Calculated properties

* diamond cubic Si (Fd-3m), complex of tin on a lattice site and tellurium on a lattice site, charge +1, spin 1/2, about C3v symmetry, nucleus: Si with 4 Si at 2.35 to 2.36 Å, 5.74 Å from the atom with the most spin, mean of 3 alike: r2SCAN on HSE06 geometries (remark: probably depends on the cell's size; the isotropic part lacks core polarization) ²⁹Si Fermi contact term -17.9 MHz, axial component b of the ²⁹Si hyperfine tensor (A∥ = a + 2b) -0.26 MHz
* 4H-SiC (P63mc), F on C's site next to Sc on Si's site, 4H polytype, charge +1, spin 1/2, on the hexagonal site of C and the quasi-cubic site of Si, about Cs symmetry, nucleus: Si with 4 C at 1.87 to 1.90 Å, 2.89 Å from the atom with the most spin: DFT-HSE06 (remark: the isotropic part lacks core polarization) ²⁹Si Fermi contact term -39.6 MHz, axial component b of the ²⁹Si hyperfine tensor (A∥ = a + 2b) -3.72 MHz